Q: What does r2SCAN meta-GGA give for HgMn3Se3Te (No. 156) (remark: not the ground state)?
A: The mean electron mass is 0.08 electron masses.

Q: What does r2SCAN meta-GGA give for IrPSe (No. 198)?
A: The mean electron mass is 0.61 electron masses.

Q: What does r2SCAN+D3(BJ) give for AlAsSnSe (No. 156)?
A: The mean electron mass is 0.14 electron masses.

Q: What does DFT (PBEsol) give for CaScLiS3 (No. 12)?
A: The mean electron mass is 0.45 electron masses.

Task: estimate the optPBE-vdW result for In2Ga2TeSe2S (No. 8).
Answer: mean electron mass 0.14 electron masses

Task: estimate the r2SCAN meta-GGA result for MgZn2Hg2Te5 (No. 44).
Answer: mean electron mass 0.08 electron masses

Task: estimate the DFT (PBEsol) result for BaTiN2 (No. 129) (remark: doubtful).
Answer: mean electron mass 0.22 electron masses

Task: estimate the r2SCAN meta-GGA result for Ga2AlNP2 (No. 44).
Answer: mean electron mass 0.15 electron masses

Task: estimate the DFT-LDA result for RbMgAsBr6 (P312).
Answer: mean electron mass 1.17 electron masses

Task: estimate the r2SCAN+D3(BJ) result for Ba2AlBiO6 (Fm-3m).
Answer: mean electron mass 0.14 electron masses

Q: What does r2SCAN+D3(BJ) give for SrCdNBr (No. 166)?
A: The mean electron mass is 0.22 electron masses.

Q: What does DFT (PBEsol) give for Sc3InAl2N6 (No. 164)?
A: The mean electron mass is 0.46 electron masses.